* Fr2CsI3Cl6 (C2/m): PET-MAD-S 1.6 (machine-learned potential) arithmetic mean of the Voigt and Reuss shear moduli 9.17 GPa, modulus of elasticity (Hill average) 23.43 GPa, highest phonon frequency at q = 0 for the cell used in the calculation 257.5 cm⁻¹, ΔE_mix vs. R-3m FrICl2 and R-3m CsICl2 -2.291 meV per atom, VRH Poisson's ratio 0.277, longitudinal sound speed in the polycrystalline material 2.547 km s⁻¹
* AuCoO2 (R-3m): r2SCAN arithmetic mean of the Voigt and Reuss shear moduli 74.55 GPa, modulus of elasticity (Hill average) 200.4 GPa, stiffness matrix element C11 333.8 GPa, stiffness matrix element C12 123.2 GPa, stiffness matrix element C13 145.2 GPa